Q: What does r²SCAN give for CaIrCu in Imma?
A: The computed band gap in the presence of spin-orbit coupling is 0.00 eV.

Q: What does r²SCAN give for YPd5Te in P4/mmm?
A: The computed band gap in the presence of spin-orbit coupling is 0.00 eV.

Task: estimate the r²SCAN result for ordered CaHf0.5Ti0.5P2 in P2/m.
Answer: computed band gap in the presence of spin-orbit coupling 0.00 eV

Q: What does r²SCAN give for Zn2GaSn in I-42d?
A: The computed band gap in the presence of spin-orbit coupling is 0.00 eV.

Task: estimate the HSE result for Sr2Au2SbAs in P-6m2.
Answer: computed band gap in the presence of spin-orbit coupling 0.00 eV

Q: What does r2SCAN+rVV10 give for ordered SbTe0.5Se2.5 in Cmcm?
A: The computed band gap in the presence of spin-orbit coupling is 0.00 eV.

Task: estimate the r²SCAN result for NbCrPt2 in P4/mmm.
Answer: computed band gap in the presence of spin-orbit coupling 0.00 eV

Task: estimate the HSE result for FeB-type HfSi in Pnma.
Answer: computed band gap in the presence of spin-orbit coupling 0.00 eV